DFT results

r²SCAN-D4/SMD//B3LYP-D4 with no outer waters and a literature proton hydration energy run on aqueous equilibrium [Zr(OH)4(H2O)2] + H3P2O7⁻ + H⁺ ⇌ [Zr(P2O7)(H2O)6], ligand, in any protonation state: pyrophosphate (remark: not checked against measurements, and ωB97M-V/SMD's mean absolute error on binding constants is 9.3 log units) finished: logarithm of the equilibrium constant (log_10 K) at 25 °C = 16.7
ωB97X-D3(BJ) run on the gas-phase protolysis Al(CH3)2I + HI → Al(CH3)I2 + CH4 finished: Al–C interatomic distance for the bond that reacts in the first reactant = 1.94 angstrom, Mayer bond order of the first reactant's reacting aluminum–carbon bond = 1.11, Hirshfeld partial charge on the Al atom of the first reactant = 0.53 e, length of the hydrogen–iodine bond that reacts in the second reactant = 1.61 angstrom, Mayer bond order in reactant 2 of the H–I bond involved in the reaction = 0.99
r²SCAN run on amorphous oxide of Ga and Zn in the atomic ratio 1:2, Zn atom (bonded to 4 O; 2.26 Å from the defect) at an O vacancy (charge +2; the missing O was bonded to 1 Ga and 3 Zn; nearest metals Ga at 1.8 Å, Zn at 2.2 Å, Zn at 2.3 Å, Zn at 2.3 Å and Zn at 3.1 Å) (remark: not checked against measurements; a learned potential made the glass; without the cell's charged background, about 0.2 eV higher per unit of positive charge; with the core hole its sign may differ) finished: Zn 1s XPS binding energy shift (initial-state approximation) referenced to the mean of all Zn sites in the defect-free film = 0.44 eV, initial-state Zn 1s core-level binding energy shift relative to the same atom in the defect-free structure = 0.87 eV
r²SCAN run on amorphous oxide of In and Zn in the atomic ratio 1:3, O atom (bonded to 1 In and 3 Zn; 3.80 Å from the defect) at an O vacancy (charge 0; the missing O was bonded to 2 In and 1 Zn; nearest metals In at 2.0 Å, In at 2.1 Å, Zn at 2.6 Å, Zn at 2.8 Å and Zn at 3.4 Å) (remark: such values missed their lab check; a learned potential made the glass; it may ionize in a larger cell) finished: ¹⁷O NMR quadrupolar coupling parameter C_Q = 2.93 MHz, quadrupolar asymmetry parameter ηQ = 0.64
PBEsol on r²SCAN geometries run on sp²-bonded amorphous BN with a single Ag interstitial, +1 charge state, average over supercells (remark: not checked against measurements; the glass is a bond-switching model) finished: barrier to diffuse 10 Å from its lowest-energy site = 1.38 eV
r²SCAN-D4//ωB97X-D3(BJ) run on reactant complex of the gas-phase abstraction NbH3Cp2 + NH2 → NbH2Cp2 + NH3, spin multiplicity 2 (remark: not checked against measurements) finished: H − H(separated reactants) at 298 K = -13.4 kJ mol⁻¹
LAK on r²SCAN geometries run on amorphous oxide of In and Ga in the atomic ratio 1:2, Ga atom (neighbours O at 1.83, 1.89, 1.94 and 1.99 Å; nearest metal Ga at 2.91 Å; 1.65 Å from the defect) at an O vacancy (charge +1; the missing O was bonded to 3 Ga; nearest metals Ga at 1.6 Å, Ga at 1.8 Å, Ga at 2.1 Å, In at 3.1 Å and Ga at 3.6 Å) (remark: a learned potential made the glass; it may ionize in a larger cell; this form is never the stable one in HSE06) finished: s-orbital spin population in the atom's PAW sphere = 0.040 electrons, np↑ − np↓ within the atomic PAW sphere = 0.046 electrons, d-projected spin population within the atomic PAW sphere = 0.016 electrons
PBEsol run on HfO2(001) (monoclinic, hydroxylated, 7.6 bridging OH/nm²), band of the antisymmetric Hf-O stretch of OH bonded to two Hf (3 modes per cell) at the reacting site before the step O-H* + (O)2HfCl2* → (O)3HfCl* + HCl (earlier: HfCl4 binds at O-H and loses Cl as HCl, then the grafted group loses Cl as HCl to another O-H; one surface proton had also moved), simulation cell of 1.1 nm² (remark: such values missed their lab check in r2SCAN+rVV10; less sure, as it couples to atoms that were held) finished: intensity-weighted mean harmonic frequency = 528 cm⁻¹